DFT-r2SCAN run on tetragonal potassium antimony hexafluoride (P42/mcm) finished: mean Bader atomic volume of potassium = 20.5 Å³, mean Bader atomic volume of antimony = 8.1 Å³, mean Bader atomic volume of fluorine = 16.9 Å³
DFT-r2SCAN run on BaCu6Ge2S8 (Pbcm) finished: mean Bader atomic volume of barium = 25.4 Å³, mean Bader atomic volume of copper = 13.9 Å³, mean Bader atomic volume of germanium = 12.9 Å³, mean Bader atomic volume of sulfur = 23.2 Å³
r2SCAN+rVV10 run on Cd2PAt (I-42d) finished: mean Bader atomic volume of cadmium = 24.8 Å³, mean Bader atomic volume of phosphorus = 29.9 Å³, mean Bader atomic volume of astatine = 50.9 Å³
DFT-r2SCAN run on La2Pd5Ga3 (Ibam) finished: mean Bader atomic volume of lanthanum = 21.5 Å³, mean Bader atomic volume of palladium = 21.0 Å³, mean Bader atomic volume of gallium = 15.3 Å³
DFT-r2SCAN run on FrCuF4 (P4/mbm) finished: mean Bader atomic volume of francium = 37.8 Å³, mean Bader atomic volume of copper = 8.0 Å³, mean Bader atomic volume of fluorine = 14.6 Å³
r2SCAN+rVV10 run on ordered Mg0.5Hg0.5Te (C2/c) finished: mean Bader atomic volume of magnesium = 7.8 Å³, mean Bader atomic volume of mercury = 28.7 Å³, mean Bader atomic volume of tellurium = 44.8 Å³
r2SCAN+U run on CdMoF6 (R-3) finished: mean Bader atomic volume of cadmium = 14.3 Å³, mean Bader atomic volume of molybdenum = 10.5 Å³, mean Bader atomic volume of fluorine = 15.5 Å³
r2SCAN+rVV10 run on Pd3InSb8 (R-3) finished: mean Bader atomic volume of palladium = 19.9 Å³, mean Bader atomic volume of indium = 21.6 Å³, mean Bader atomic volume of antimony = 26.4 Å³
DFT-r2SCAN run on Mn3Co (P-1) finished: mean Bader atomic volume of manganese = 12.7 Å³, mean Bader atomic volume of cobalt = 13.9 Å³
DFT-r2SCAN run on K2RaPb4 (C2/c) finished: mean Bader atomic volume of potassium = 25.3 Å³, mean Bader atomic volume of radium = 36.6 Å³, mean Bader atomic volume of lead = 47.1 Å³
DFT-r2SCAN run on Ba5Sr2Zn (Pbam) finished: mean Bader atomic volume of barium = 57.2 Å³, mean Bader atomic volume of strontium = 49.1 Å³, mean Bader atomic volume of zinc = 54.4 Å³
r2SCAN+rVV10 run on EuGa2Se4 (Cccm) finished: mean Bader atomic volume of europium = 21.5 Å³, mean Bader atomic volume of gallium = 13.6 Å³, mean Bader atomic volume of selenium = 32.6 Å³
DFT-r2SCAN run on SmNiGe (Pnma) finished: mean Bader atomic volume of samarium = 18.1 Å³, mean Bader atomic volume of nickel = 16.3 Å³, mean Bader atomic volume of germanium = 21.0 Å³
DFT-r2SCAN run on ScCo4Ga8 (I4/mmm) finished: mean Bader atomic volume of scandium = 11.4 Å³, mean Bader atomic volume of cobalt = 12.8 Å³, mean Bader atomic volume of gallium = 14.4 Å³
r2SCAN+rVV10 run on BaYbCdP2 (Cmc21) finished: mean Bader atomic volume of barium = 28.2 Å³, mean Bader atomic volume of ytterbium = 16.6 Å³, mean Bader atomic volume of cadmium = 20.7 Å³, mean Bader atomic volume of phosphorus = 31.2 Å³
r2SCAN+rVV10 run on C16H16Cl2N4O6 (P-1) finished: mean Bader atomic volume of carbon = 9.1 Å³, mean Bader atomic volume of hydrogen = 3.9 Å³, mean Bader atomic volume of oxygen = 17.9 Å³, mean Bader atomic volume of nitrogen = 14.3 Å³, mean Bader atomic volume of chlorine = 34.4 Å³
DFT-r2SCAN run on LaYIr2Ga4 (Amm2) finished: mean Bader atomic volume of lanthanum = 20.9 Å³, mean Bader atomic volume of yttrium = 15.8 Å³, mean Bader atomic volume of iridium = 24.5 Å³, mean Bader atomic volume of gallium = 17.3 Å³
r2SCAN+rVV10 run on Y3Te2S2 (C2/m) finished: mean Bader atomic volume of yttrium = 15.6 Å³, mean Bader atomic volume of tellurium = 43.1 Å³, mean Bader atomic volume of sulfur = 30.1 Å³
DFT-r2SCAN run on Ag2Zr(PO4)2 (P-3) finished: mean Bader atomic volume of silver = 21.4 Å³, mean Bader atomic volume of zirconium = 10.0 Å³, mean Bader atomic volume of phosphorus = 2.7 Å³, mean Bader atomic volume of oxygen = 15.0 Å³
DFT-r2SCAN run on BaY5Ag6 (Cmmm) finished: mean Bader atomic volume of barium = 26.3 Å³, mean Bader atomic volume of yttrium = 17.9 Å³, mean Bader atomic volume of silver = 31.1 Å³
DFT-r2SCAN run on SrZrZn4 (P6/mmm) finished: mean Bader atomic volume of strontium = 21.3 Å³, mean Bader atomic volume of zirconium = 15.8 Å³, mean Bader atomic volume of zinc = 21.9 Å³
DFT-r2SCAN run on Ni5Cu2Zn2 (C2/m) finished: mean Bader atomic volume of nickel = 11.3 Å³, mean Bader atomic volume of copper = 11.1 Å³, mean Bader atomic volume of zinc = 10.8 Å³
r2SCAN+rVV10 run on InGeTe (R-3m) finished: mean Bader atomic volume of indium = 24.8 Å³, mean Bader atomic volume of germanium = 26.3 Å³, mean Bader atomic volume of tellurium = 42.1 Å³
DFT-r2SCAN run on Zr3Ti2Bi3 (P63/mcm) finished: mean Bader atomic volume of zirconium = 19.5 Å³, mean Bader atomic volume of titanium = 13.4 Å³, mean Bader atomic volume of bismuth = 30.6 Å³
r2SCAN+rVV10 run on Ca3Te2Se (P-3m1) finished: mean Bader atomic volume of calcium = 14.4 Å³, mean Bader atomic volume of tellurium = 47.5 Å³, mean Bader atomic volume of selenium = 40.5 Å³
r2SCAN+U+rVV10 run on Cs4Mn3Cl10 (I4/mmm) finished: mean Bader atomic volume of cesium = 35.8 Å³, mean Bader atomic volume of manganese = 11.3 Å³, mean Bader atomic volume of chlorine = 29.9 Å³
DFT-r2SCAN run on KBeMnSe3 (Cmcm) finished: mean Bader atomic volume of potassium = 21.7 Å³, mean Bader atomic volume of beryllium = 2.3 Å³, mean Bader atomic volume of manganese = 11.2 Å³, mean Bader atomic volume of selenium = 34.3 Å³
DFT-r2SCAN run on Zr2TiPd4Sb4 (I-42m) finished: mean Bader atomic volume of zirconium = 14.9 Å³, mean Bader atomic volume of titanium = 11.5 Å³, mean Bader atomic volume of palladium = 22.5 Å³, mean Bader atomic volume of antimony = 28.5 Å³
DFT-r2SCAN run on K3TlF6 (P21/c) finished: mean Bader atomic volume of potassium = 19.9 Å³, mean Bader atomic volume of thallium = 15.1 Å³, mean Bader atomic volume of fluorine = 17.9 Å³
DFT-r2SCAN run on Nb6FeCo (Pm-3) finished: mean Bader atomic volume of niobium = 16.4 Å³, mean Bader atomic volume of cobalt = 16.9 Å³, mean Bader atomic volume of iron = 16.4 Å³
r2SCAN+U+rVV10 run on Na2MnCl6 (R-3) finished: mean Bader atomic volume of sodium = 9.6 Å³, mean Bader atomic volume of manganese = 8.4 Å³, mean Bader atomic volume of chlorine = 29.4 Å³
r2SCAN+rVV10 run on C18H20CuN6O8 (P-1) finished: mean Bader atomic volume of copper = 9.4 Å³, mean Bader atomic volume of carbon = 9.0 Å³, mean Bader atomic volume of oxygen = 17.0 Å³, mean Bader atomic volume of nitrogen = 12.5 Å³, mean Bader atomic volume of hydrogen = 4.0 Å³